First-principles data

Q: What does HSE06 give for the LuSeO$_3$Cl(010) surface in Pnma, No. 62 (3.4 Å thick)?
A: The E$_{surf}$ is 0.45 J/m2.

Task: estimate the PET-OMAD-S (machine-learned potential) result for a (11$\bar{2}$0) slab of vanadium ruthenium germanide (V$_2$Ru$_3$Ge$_2$) in R3m, No. 160 (6.2 Å thick).
Answer: E$_{surf}$ 2.16 J/m2

Q: What does r2SCAN give for a (110) slab of Ba-Sr-Ca compound Ba$_2$SrCa in F$\bar{4}$3m, No. 216 (13.3 Å thick)?
A: The E$_{surf}$ is 0.38 J/m2.

Q: What does r2SCAN give for a (100) slab of holmium silver telluride (HoAgTe$_2$) in P$\bar{4}$2$_1$m, No. 113 (3.5 Å thick)?
A: The E$_{surf}$ is 0.53 J/m2.

Q: What does SG4 give for a (110) slab of hafnium zirconium niobium nitride (HfZr$_2$NbN$_4$) in P4/mmm, No. 123 (11.2 Å thick) (remark: doubtful: it includes the strain energy of another functional's geometry)?
A: The E$_{surf}$ is 1.62 J/m2.

Task: estimate the r2SCAN result for a (110) slab of Hf-Zr-Zn compound HfZr$_4$Zn in P4/mmm, No. 123 (4.4 Å thick).
Answer: E$_{surf}$ 1.54 J/m2

Q: What does HSE12s+SOC give for the (100) surface of Sr2HfS4 in Pbam (18.2 Å film) (remark: doubtful: it includes the strain energy of another functional's geometry)?
A: The E$_{surf}$ is 0.87 J/m2.

Q: What does r2SCAN give for a (110) slab of Nb-Ru-Al compound NbRu$_5$Al$_4$ in P4/mmm, No. 123 (8.6 Å thick)?
A: The E$_{surf}$ is 2.43 J/m2.

Q: What does PBEsol give for the (001) surface of KAl2NbO6 in C2/c (8.5 Å film)?
A: The E$_{surf}$ is 1.14 J/m2.

Q: What does HISS give for a (100) slab of Sr-Ag-Ga compound SrAg$_3$Ga in I4mm, No. 107 (9.4 Å thick) (remark: doubtful: it includes the strain energy of another functional's geometry)?
A: The E$_{surf}$ is 0.74 J/m2.

Task: estimate the BEEF-vdW result for a (11$\bar{2}$0) slab of Co-Au-In compound CoAuIn$_3$ in P3m1, No. 156 (6.7 Å thick) (remark: doubtful: it includes the strain energy of another functional's geometry).
Answer: E$_{surf}$ 0.67 J/m2

Q: What does PET-OMat-S+D3(BJ) (machine-learned potential) give for the GaAlS$_2$Se(010) surface in Cm, No. 8 (7.5 Å thick)?
A: The E$_{surf}$ is 0.52 J/m2.

Q: What does PBEsol give for a (11$\bar{2}$0) slab of Ta-Ni-Ga compound TaNiGa in P$\bar{6}$m2, No. 187 (8.2 Å thick)?
A: The E$_{surf}$ is 2.34 J/m2.

Q: What does LDA give for a (010) slab of Zr-Cu-Ga compound ZrCuGa in Pnma, No. 62 (6.2 Å thick) (remark: doubtful: it includes the strain energy of another functional's geometry)?
A: The E$_{surf}$ is 2.13 J/m2.

Task: estimate the HSE12s result for a (110) slab of tantalum molybdenum nitride (TaMoN) in P4/nmm, No. 129 (10.8 Å thick) (remark: doubtful: it includes the strain energy of another functional's geometry).
Answer: E$_{surf}$ 2.68 J/m2

Task: estimate the r2SCAN result for a (101) slab of Ta-W compound TaW$_6$ in I4/mmm, No. 139 (9.4 Å thick).
Answer: E$_{surf}$ 4.22 J/m2

Task: estimate the LDA result for a (11$\bar{2}$0) slab of lanthanum scandium selenide (LaScSe$_2$) in R$\bar{3}$m, No. 166 (7.9 Å thick) (remark: doubtful: it includes the strain energy of another functional's geometry).
Answer: E$_{surf}$ 1.05 J/m2

Q: What does HSE06 give for a (10$\bar{1}$0) slab of barium titanium manganese selenide (Ba$_2$TiMnSe$_6$) in P$\bar{3}$m1, No. 164 (12.0 Å thick) (remark: not the ground state; doubtful: it includes the strain energy of another functional's geometry)?
A: The E$_{surf}$ is 0.19 J/m2.

Q: What does HSE06 give for a (100) slab of Co-Ga-Al compound CoGa$_2$Al$_6$ in Immm, No. 71 (8.2 Å thick) (remark: doubtful: it includes the strain energy of another functional's geometry)?
A: The E$_{surf}$ is 1.26 J/m2.

Q: What does LDA give for a (10$\bar{1}$1) slab of lanthanum carbide (LaC$_8$) in P6/mmm, No. 191 (6.3 Å thick) (remark: doubtful: it includes the strain energy of another functional's geometry)?
A: The E$_{surf}$ is 1.74 J/m2.

Task: estimate the PBEsol result for a (0001) slab of Pt-Al compound Pt$_3$Al$_2$ in P6$_3$/mmc, No. 194 (19.4 Å thick).
Answer: E$_{surf}$ 1.30 J/m2

Task: estimate the PET-OMat-S (machine-learned potential) result for a (110) slab of cesium strontium tin sulfide (Cs$_2$SrSn$_2$S$_4$) in C2/m, No. 12 (7.9 Å thick).
Answer: E$_{surf}$ 0.14 J/m2

Task: estimate the r2SCAN result for a (001) slab of iron cobalt silicide (Fe$_8$Co$_2$Si) in C2/m, No. 12 (11.9 Å thick).
Answer: E$_{surf}$ 2.93 J/m2

Task: estimate the MACE-MPA-0 (machine-learned potential) result for a (100) slab of barium europium nickel oxide (BaEu$_2$NiO$_5$) in Immm, No. 71 (3.8 Å thick).
Answer: E$_{surf}$ 0.95 J/m2

Q: What does MS1 give for a (100) slab of Nb-Al compound Nb$_2$Al$_3$ in C2/m, No. 12 (10.4 Å thick) (remark: doubtful: it includes the strain energy of another functional's geometry)?
A: The E$_{surf}$ is 1.88 J/m2.

Q: What does PBEsol give for the InAl$_2$AsSb$_2$(010) surface in Imm2, No. 44 (12.9 Å thick)?
A: The E$_{surf}$ is 0.62 J/m2.

Task: estimate the PET-OMat-S (machine-learned potential) result for a (11$\bar{2}$0) slab of titanium chromium aluminum nitride (Ti$_4$CrAlN$_2$) in P$\bar{6}$m2, No. 187 (7.3 Å thick).
Answer: E$_{surf}$ 2.00 J/m2

Task: estimate the optPBE-vdW result for a (010) slab of strontium magnesium tin nitride (SrMg$_3$SnN$_4$) in Cm, No. 8 (6.9 Å thick) (remark: doubtful: it includes the strain energy of another functional's geometry).
Answer: E$_{surf}$ 1.52 J/m2

Task: estimate the HSE06 result for the (11-20) surface of AgAl7 in R-3m (7.2 Å film) (remark: doubtful: it includes the strain energy of another functional's geometry).
Answer: E$_{surf}$ 0.98 J/m2

Q: What does SevenNet-l3i5 (machine-learned potential) give for the (100) surface of Ag2CuSnSe4 in I-42m (11.4 Å film)?
A: The E$_{surf}$ is 0.38 J/m2.

Q: What does PBEsol give for a (100) slab of hafnium titanium nickel silicide (HfTiNiSi$_2$) in I$\bar{4}$m2, No. 119 (3.8 Å thick)?
A: The E$_{surf}$ is 1.77 J/m2.

Task: estimate the PBEsol result for a (101) slab of iron aluminum silicide (Fe$_5$AlSi$_4$) in P4/mmm, No. 123 (5.4 Å thick).
Answer: E$_{surf}$ 3.16 J/m2